- NiGe₃S₂Te₂ (R3̄m, No. 166): r2SCAN ρ 6.038 g/cm³, average nearest-neighbor distance 2.694 Å, a 3.886 Å, cell parameter along the c axis 37.59 Å, mean Ni-site bond distance (CN = 6) 2.524 Å
- AgInSn intermetallic (P4mm, No. 99), at 4 GPa: r2SCAN ρ 8.660 g/cm³, average nearest-neighbor distance 3.029 Å, mean Ag-site bond distance (CN = 12) 3.069 Å
- PtAuO2 (P2/m): r2SCAN ρ 12.46 g/cm³, average nearest-neighbor distance 2.085 Å, a 6.014 Å, cell parameter along the b axis 3.102 Å, cell parameter along the c axis 6.235 Å, lattice angle β of the conventional cell 103.6 degrees
- ordered CuIn₀.₅Ga₀.₅Te₂ (Pmm2, No. 25): r2SCAN ρ 5.925 g/cm³, average nearest-neighbor distance 2.614 Å